First-principles data

3C-SiC, Cr_{C} defect, defect charge +2, spin moment 2 μ_B, off-center Cr in a vacancy-interstitial-like configuration
functional: r2SCAN meta-GGA
distance from Cr to C (the nearest C among the neighbors of Cr and of its starting site): 2.03 Å
distance from Cr to C (the 2nd to 3rd nearest C among the neighbors of Cr and of its starting site): 2.07 Å
distance from Cr to Si (the 3 nearest Si among the neighbors of Cr and of its starting site): 2.23 Å
distance from Cr to Si (the 4th nearest Si among the neighbors of Cr and of its starting site): 3.39 Å